DFT results

Q: What does DFT (PBEsol) give for Ni2InSb [Immm] (remark: doubtful)?
A: The ΔH_f is 0.11 eV per atom.

Task: estimate the SevenNet-l3i5 (machine-learned potential) result for SrAg2Ge2 [I4/mmm].
Answer: ΔH_f -0.35 eV per atom